First-principles data

Q: What does vdW-DF3-opt2 give for C₅H₅FIN in P2₁/m (at 1.5 GPa)?
A: The calculated smallest direct gap is 1.993 eV.